- CHF3 on aminated monoclinic-phase HfO2(001), 3.8 μ₂-NH2 and 3.8 μ₂-OH per nm², molecular adsorption, coverage 0.95 nm⁻²: rev-vdW-DF2//r2SCAN+rVV10 (remark: not checked against measurements; the surface is metastable, as it has a lower form) adsorption energy (negative if bound) -0.32 eV
- SiO2 (amorphous, low density), reaction Si-O + HCl → Si-Cl + H-O of one molecule with one Si-O bond, at the top of the barrier, for one 1.62 Å bond picked for a low TS, first shell of attacked Si: 4 O, of leaving O: 2 Si, angle at that O: 129°: r2SCAN+rVV10 (remark: the glass is a bond-switching model; the attacked bond doesn't fully break) imaginary wavenumber with the rest of the glass held still 376 cm-1, distance from the attacked Si to the leaving O 1.75 Å, distance from the attacked Si to the molecule's Cl 2.46 Å, distance from the molecule's Cl to the transferred H 1.63 Å, distance from the leaving O to the transferred H 1.14 Å